First-principles data

MoW2Si6 [Immm] by PET-OMat-S (machine-learned potential) -> arithmetic mean of the Voigt and Reuss shear moduli 159.8 GPa, E_Hill 382.8 GPa, Voigt-Reuss-Hill Poisson ratio ν_VRH 0.198, polycrystalline P-wave velocity 7.045 km s⁻¹, vt (polycrystal) 4.323 km s⁻¹, elastic Debye temperature θD 594.5 K
Zn2CdMgO4 [I4/mmm] by MACE-MPA-0 (machine-learned potential) -> arithmetic mean of the Voigt and Reuss shear moduli 60.53 GPa, E_Hill 160.0 GPa, max. Γ phonon freq. (computed cell) 497.9 1/cm
ZrTiSi2 [Pmc21] by PET-OMat-S (machine-learned potential) -> arithmetic mean of the Voigt and Reuss shear moduli 87.37 GPa, E_Hill 217.0 GPa
Ga4AlP4Sb [Cm] by PET-MAD-S 1.6 (machine-learned potential) -> arithmetic mean of the Voigt and Reuss shear moduli 44.11 GPa, E_Hill 109.7 GPa, max. Γ phonon freq. (computed cell) 426.7 1/cm, energy of mixing ΔE_mix (reference states: Ga5P4Sb and Al5P4Sb, both in space group Imm2) -8.445 meV/atom
SnZr2GeO8 [Immm] by SevenNet-l3i5 (machine-learned potential) -> arithmetic mean of the Voigt and Reuss shear moduli 86.51 GPa, E_Hill 225.4 GPa, max. Γ phonon freq. (computed cell) 739.2 1/cm, Voigt-Reuss-Hill Poisson ratio ν_VRH 0.303, polycrystalline P-wave velocity 7.350 km s⁻¹, vt (polycrystal) 3.908 km s⁻¹
In4P2AsSb [Pmm2] by r2SCAN+D3(BJ)-ATM -> arithmetic mean of the Voigt and Reuss shear moduli 29.31 GPa, E_Hill 75.65 GPa, Voigt-Reuss-Hill Poisson ratio ν_VRH 0.290, Vickers hardness (empirical model) 4.426 GPa, polycrystalline P-wave velocity 4.339 km s⁻¹, vt (polycrystal) 2.358 km s⁻¹
Al2Ga3PAs4 [Cm] by PET-OMat-S (machine-learned potential) -> arithmetic mean of the Voigt and Reuss shear moduli 40.66 GPa, E_Hill 101.0 GPa, Voigt-Reuss-Hill Poisson ratio ν_VRH 0.242, Vickers hardness (empirical model) 6.140 GPa, polycrystalline P-wave velocity 5.293 km s⁻¹, vt (polycrystal) 3.086 km s⁻¹
AlIn4P3As2 [R3m] by PET-OMat-S (machine-learned potential) -> arithmetic mean of the Voigt and Reuss shear moduli 30.26 GPa, E_Hill 77.12 GPa, single-crystal elastic constant C11 102.0 GPa, single-crystal elastic constant C12 36.50 GPa, single-crystal elastic constant C13 30.49 GPa, single-crystal elastic constant C33 113.5 GPa